Computed values

Within r2SCAN, oxygen at an interstitial site (O_i) in orthorhombic tritantalum pentanitride is found to have a QTAIM charge of the O atom with the defect in the 0 charge state of -0.87 e and a QTAIM charge of the O atom with the defect in the -2 charge state of -1.16 e.

An oxygen atom occupying an arsenic lattice site (OAs) in zinc blende aluminium arsenide was studied in r2SCAN (remark: this charge state isn't settled), where its QTAIM charge of the O atom with the defect in the +1 charge state equals -1.77 e and its QTAIM charge of the O atom with the defect in the -1 charge state equals -1.82 e.

A neutral O atom on N's site in bare (10-10) face of GaN with +3.0% strain parallel to the surface (slab model with a 1.40 nm² lateral cell) was studied in r2SCAN+rVV10, where its Bader charge of the O atom (in the top atomic layer) equals -1.33 e, its Bader charge of the O atom (in the second atomic layer) equals -1.33 e, its Bader charge of the O atom (in the third atomic layer) equals -1.34 e and its Bader charge of the O atom (in the sixth atomic layer) equals -1.34 e.

Within PBEsol, O on N's site in a stack of amorphous SiO2 between TaN(001) electrodes with 4.0 more O per nm² (topmost electrode plane facing the oxide at interface 1, 5 Ta ligands, Ns = 8.0×10¹³ cm⁻²) (remark: one site in one model) is found to have a Q_Bader(O) of -1.33 e.

Within r2SCAN+rVV10, O on S's site in 1T-HfS2 (space group P-3m1) is found to have a QTAIM charge of the O atom with the defect in the 0 charge state of -1.33 e.

Within r2SCAN+rVV10, oxygen at an interstitial site (O_i) in zinc blende indium monoantimonide is found to have a QTAIM charge of the O atom with the defect in the 0 charge state of -1.23 e.

Within LAK, O_i in an Mo(110)/a-Al2O3/Mo(110) stack (embedded 3.3 Å in the electrode at interface 1, 8.9×10¹³ cm⁻²) (remark: one site in one model; unstable Bader basins) is found to have a Q_Bader(O) of -1.31 e.

O in place of N in a stack of (010) monoclinic HfO2 between (001) TiN electrodes (topmost electrode plane facing the oxide at interface 1, 5 Ti ligands, Ns = 9.4×10¹³ cm⁻²) was studied in LAK (remark: one site in one model), where its Q_Bader(O) equals -1.42 e.

Oxygen at an interstitial site (O_i) in ordered Sc0.125Al0.875N (space group #8) (ordered phase of the alloy) was studied in r2SCAN, where its QTAIM charge of the O atom with the defect in the +2 charge state equals -0.90 e, its QTAIM charge of the O atom with the defect in the +1 charge state equals -1.07 e, its QTAIM charge of the O atom with the defect in the 0 charge state equals -1.14 e and its QTAIM charge of the O atom with the defect in the -2 charge state equals -1.72 e.

Within r2SCAN, interstitial O in CaF2 (space group Fm-3m) (remark: the guest may have taken a host atom's site) is found to have a QTAIM charge of the O atom with the defect in the -1 charge state of -0.90 e and a QTAIM charge of the O atom with the defect in the -2 charge state of -1.45 e.

Oxygen at an interstitial site (O_i) in β-trisilicon tetranitride (space group #176) was studied in r2SCAN, where its QTAIM charge of the O atom with the defect in the +1 charge state equals -0.96 e, its QTAIM charge of the O atom with the defect in the 0 charge state equals -0.88 e, its QTAIM charge of the O atom with the defect in the -1 charge state equals -1.05 e and its QTAIM charge of the O atom with the defect in the -2 charge state equals -1.65 e.

O on C's site in C (space group Fd-3m) was studied in r2SCAN, where its QTAIM charge of the O atom with the defect in the +2 charge state equals -0.80 e, its QTAIM charge of the O atom with the defect in the +1 charge state equals -0.91 e, its QTAIM charge of the O atom with the defect in the -1 charge state equals -1.08 e and its QTAIM charge of the O atom with the defect in the -2 charge state equals -1.19 e.

Oxygen at an interstitial site (O_i) in diamond-cubic germanium was studied in r2SCAN, where its QTAIM charge of the O atom with the defect in the 0 charge state equals -1.27 e.

Within PBEsol, O on N's site in a stack of amorphous HfO2 between TaN(001) electrodes with 4.8 more O per nm² (0.9 Å from the electrode's outer plane at interface 1, at a site bonded to 1 Hf + 5 Ta, 8.0×10¹³ per cm²) (remark: one site in one model) is found to have a Q_Bader(O) of -1.28 e.